First-principles data

Formula, Space group, System, Method, Remark, Result
interstitial H near the interface of nitrided SiO2 on Si0.75Ge0.25(110) strained to Si, -, "9.5 Å from interface 1 inside Si0.75Ge0.25, charge-dependent bonding: 2 Si at +1, 1 Si at -1", DFT-HSE06, one site in one model, "net spin moment (charge state 0) 1 μB; length of the H atom's shortest bond, to Si (charge state 0) 1.610 Å; intrinsic atomic orbital (IAO) charge of the H atom (charge state 0) -0.10 e; largest Hirshfeld spin of one atom, on Si (charge state 0) 0.24 μB"
Ni(CH2CHCH2)2* → Ni(CH2CHCH2)(CH2CHCH)* + H* on Al/Ni-terminated NiAl(110) with 10.7 H/nm² preadsorbed, -, 0.94 nm² of surface per periodic cell, rev-vdW-DF2, "this method missed its lab check on clean surfaces' barriers; the layer rearranges into a higher form than its reference, and a lower one may exist", "activation barrier from the adsorbed reactant 1.36 eV; energy of the transition state relative to the gas-phase reactant 0.58 eV; energy of the transition state less that on the clean surface, both relative to the gas 0.90 eV"
"reconstructed a-InGaZnO4 surface with OH, where Br has displaced OH at 5.2 per square nanometre", -, "recoil ejection of GaBr from the surface, kick along the outward normal to the group GaBr as a whole with ligands that it shared with its neighbours, which has 4 Ga-O and 1 Br-In bonds to the surface and whose Ga lies 2.33 Å below the highest atom, 1.16 nm² cell at 0 K, one trajectory after a recoil of 16.91 eV", r2SCAN molecular dynamics, a learned potential made the glass, gain in potential energy (at 98.8 fs) 7.73 eV; gain in potential energy (at 119.8 fs) 9.07 eV; gain in potential energy (at 143.8 fs) 9.68 eV; gain in potential energy (at 170.14 fs) 10.30 eV; gain in potential energy (at 206.33 fs) 12.07 eV; gain in potential energy (at 258.88 fs) 11.77 eV
an O vacancy with added N near the interface of Al2O3 on GaN(0001), -, "0.8 Å into the amorphous Al2O3 from interface 1, the Ga face, (0001), of GaN against Al2O3", DFT-HSE06, one site in one model; shallow levels aren't counted, stable charge with the Fermi level at the VBM of GaN 1 e; stable charge with the Fermi level at the CBM of GaN -1 e
gaseous Mg(NH2)(NHtBu), -, name: amido(tert-butylamido)magnesium, ωB97M-V//ωB97X-D3(BJ), not checked against measurements, vertical ionization energy 7.78 eV; adiabatic ionization energy 7.51 eV; adiabatic electron affinity 0.12 eV; anion vertical detachment energy 0.69 eV
clean silicon (111) surface with its 2×2 adatom–rest-atom reconstruction, -, "surface Si atom (bonded to 3 Si, and to C of the adsorbate; 0.2 Å above the adsorbate-free surface's top heavy atom) beside reacted GaMe3 (split into C2H6Ga (on Si) and CH3 (on Si)), θ = 0.65 nm⁻²", HSE06 ΔSCF on r2SCAN+rVV10 geometries, "its lab check passed, but had no case like this; the real surface's full reconstruction is left out; other products may be lower", "core-level Si 2p3/2 binding energy (from the vacuum level of the adsorbate-free surface, calibrated to one measured line) 104.65 eV; core-level Si 2p3/2 binding-energy shift (relative to the substrate's own line) 0.55 eV"
"CH3CCHC(CH2)O* → CH3CCHCCH2* + O*, Al/Cu-terminated θ-CuAl2(101)", -, -, rev-vdW-DF2, this method missed its lab check, activation barrier from the adsorbed reactant 0.46 eV
reactant complex of the gas-phase silylation Hf(N(CH3)2)3Cp + SiH4 → Hf(N(CH3)2)2(SiH3)Cp + HN(CH3)2, -, singlet spin state, ωB97M-V//ωB97X-D3(BJ), not checked against measurements, enthalpy at 298 K relative to the separated reactants -5.7 kJ/mol
aqueous-phase hydrolysis of the Si-Ge linkage by water in the SiF3-Ge(GeH3)3 cluster representing SiGe, -, "3 additional explicit water molecules, pure water, associative mechanism", PBE0-D3(BJ)/SMD//B3LYP-D4, this method missed its lab check; ωB97M-V's barriers for Ge and SiGe are far above those from measured etch rates, "Gibbs energy barrier at 25 °C (largest rise from the reactants or any minimum reached first) 70.5 kJ/mol; log10 of the Eyring rate per bond in s⁻¹ (25 °C, in pure water) 0.4"
wurtzite GaN, P63mc, "Ca on Ga's site next to Li on Ga's site, charge -2, spin 1/2, about Cs symmetry, nucleus: N with 3 Ga at 1.88 to 1.89 Å and 1 Li at 2.00 Å, 3.11 Å from the atom with the most spin, mean of 2 alike", r2SCAN on HSE06 geometries, -, quadrupole coupling eQVzz/h of ¹⁴N -2.08 MHz; net spin on the atom (in its Voronoi cell) 0.029 electrons
aqueous-phase scission of the tin–oxygen bond in SnF3-OSn(OH)3 (a molecular model for SnO2) by the HF2⁻ ion, -, "plus 3 explicit H2O, etchant conc. 1 M, route beginning with attachment of the incoming group to the metal", LC-ωPBE-D3(BJ)/SMD//B3LYP-D4, "this method missed its lab check; the metal has fewer neighbors than in many solids, so may react far more easily than its film; the metal may hold too few waters; ωB97M-V's barriers on metals are below measured ones; forms with a further bridge, which can be much lower, were left out", "Gibbs energy barrier at 25 °C (largest rise from the reactants or any minimum reached first) 86.3 kJ/mol; log10 of the Eyring rate per bond in s⁻¹ (25 °C, 1 mol/L of etchant) -2.3"
rutile TiO2, -, "platinum-on-titanium substitution, charge +1, spin 1/2, about C1 symmetry, nucleus: O with 1 Pt at 1.97 Å and 2 Ti at 1.98 Å, 2.76 Å from the atom with the most spin", DFT-HSE06, -, principal ¹⁷O hyperfine value (smallest in size) 2.97 MHz; principal ¹⁷O hyperfine value (middle in size) 3.49 MHz; principal ¹⁷O hyperfine value (largest in size) -8.13 MHz; core-polarization part of the isotropic ¹⁷O hyperfine coupling 2.56 MHz
CH3CH(CH3)OH* dissociation to CH3CH(CH2)OH* + H* on Br/Mo(110) with 5.3 Br atoms/nm², -, 1.12 nm² of surface per periodic cell, RPBE//rev-vdW-DF2, -, "energy of the transition state less that on the clean surface, both relative to the gas 0.63 eV"
amorphous ternary oxide containing indium and gallium in a mole ratio of 1 to 2, -, "O atom (bonded to 1 In and 3 Ga; to 3 Ga without the defect; 3.11 Å from the defect) at interstitial H (charge -1; as a hydroxyl; nearest metals Ga at 2.5 Å, Ga at 2.5 Å, Ga at 2.5 Å, Ga at 2.6 Å and In at 2.8 Å)", DFT-r2SCAN, "not checked against measurements; a learned potential made the glass; metals trap two of the electrons, and in HSE06 such forms are almost never as stable as charge +1; includes a lasting rearrangement of the glass; without the cell's charged background, about 0.2 eV higher per unit of positive charge; with the core hole its sign may differ", initial-state O 1s binding-energy shift (relative to its element's mean in the defect-free film) 0.24 eV; initial-state O 1s binding-energy shift (relative to the same atom without the defect) -0.51 eV
amorphous oxide with a metal composition of In:Ga:Zn = 3:1:1, -, "mean spectrum of 8 random O atoms, no defects, quench #8, broadening = 1 eV, energy calibrated to expt. ZnO peak", r2SCAN with a full core hole, such values missed their lab check; a learned potential made the glass, onset of the O K-edge absorption (where the cross-section reaches 0.25 Mb) 531.66 eV; centroid of the O K-edge absorption (over 528 to 548 eV) 538.39 eV; peak energy of the O K-edge absorption (1st of 2 peaks) 534.0 eV; peak energy of the O K-edge absorption (2nd of 2 peaks) 537.7 eV
HfSiO4, I41/amd, "Si on Hf's site next to a vacancy of Hf, in its lowest form at each charge", DD-r2SCAN, not checked against measurements, "relaxation volume (charge -2, Fermi level at the valence band top) 7.5 Å³; relaxation volume (charge -2, Fermi level at the conduction band bottom) -0.3 Å³; slope of the formation energy with tensile biaxial strain in the (001) plane (charge -2, Fermi level at the valence band top) -14 meV/%; slope of the formation energy with tensile strain under uniaxial stress along [100] (charge -2, Fermi level at the valence band top, minimum over orientations) -55 meV/%; slope of the formation energy with tensile strain under uniaxial stress along [100] (charge -2, Fermi level at the valence band top, maximum over orientations) 42 meV/%"
α-Al2O3, -, "silver-on-aluminum substitution, charge -1, spin 1/2, about C1 symmetry, nucleus: O with 3 Al at 1.79 to 1.92 Å and 1 Ag at 2.31 Å, 2.31 Å from the atom with the most spin", DD-PBE0 on HSE06 geometries, -, isotropic ¹⁷O hyperfine coupling a -3.75 MHz; axial ¹⁷O hyperfine coupling b (A∥ = a + 2b) -3.41 MHz; quadrupole coupling eQVzz/h of ¹⁷O 2.90 MHz; net spin on the atom (in its Voronoi cell) 0.014 electrons
Mo3Si, Pm-3n, interstitial indium diffusion, PBEsol on r2SCAN geometries, not checked against measurements, migration barrier (in all three dimensions) 2.79 eV; solution energy at the highest saddle (against bulk In) 10.64 eV
amorphous ternary oxide containing indium and zinc in a mole ratio of 1 to 1, -, "Zn atom (neighbours O at 1.97, 1.98, 2.02 and 2.10 Å; nearest metal Zn at 2.95 Å; 2.08 Å from the defect) at an O vacancy (charge +2; the missing O was bonded to 2 In and 2 Zn; nearest metals Zn at 2.1 Å, In at 2.3 Å, Zn at 2.5 Å, In at 3.0 Å and In at 3.6 Å)", LAK on r2SCAN geometries, such values missed their lab check; a learned potential made the glass; includes a lasting rearrangement of the glass, quadrupole coupling C_Q of ⁶⁷Zn 26.7 MHz; field-gradient asymmetry η 0.31
gas-phase dissociative ionization e⁻ + NMe2Pr → nPr + NMe2⁺ (rearranged) + 2 e⁻, -, "parent molecule: N,N-dimethylpropylamine", CCSD(T)//ωB97X-D3(BJ), -, thermochemical threshold energy at 0 K 9.07 eV
grain-boundary diffusion of Si in the fcc Ir Σ5 (001) twist boundary, -, -, RPBE, the same calculation in r2SCAN missed its lab check; may depend on the cell's width, "activation energy in the easiest direction minus the bulk's -1.02 eV; activation energy in the easiest direction minus the bulk's, plus the segregation energy -1.75 eV"
MoSi2, I4/mmm, one B atom captured by the Mo monovacancy, r2SCAN+rVV10 on rescaled r2SCAN geometries, not checked against measurements, log10 of the vacancies per host atom needed to trap half of the B (100 °C) -9.9; log10 of the vacancies per host atom needed to trap half of the B (400 °C) -5.9; log10 of the vacancies per host atom needed to trap half of the B (800 °C) -4.1
standard-density a-SiO2 network prepared by the bond-switch technique, -, "one NO molecule, lowest-energy interstitial site of one cell, centre 3 Å from the nearest pristine host atom, shortest contact with the host N···O 2.77 Å", r2SCAN on r2SCAN+rVV10 geometries, not checked against measurements; the glass is a bond-switching model; the search can miss sites where the gas takes an electron or reacts, "solution energy (from the free gas, negative if bound) -0.13 eV"
Pd at the Mo(110)/β-Si3N4(0001) coincidence interface, -, "one solute per 1.05 nm² of interface, lattice-matched at 15:2 surface cells with a 19.5° twist, mismatch strain of 3.6% and 1.5% taken up by Si3N4", DFT-r2SCAN, "this method missed its lab check; an idealized interface, with no sites tried inside the Si3N4; the fracture surfaces are metastable; the parted face has a broken bond, near which the guest sits; includes a transfer of charge that parted faces wouldn't have", Rice-Wang change in the work of separation per solute atom (negative if embrittling) (solute on the Si3N4 fracture surface) 0.43 eV; change in the work of separation per area (solute on the Si3N4 fracture surface) 0.07 J/m²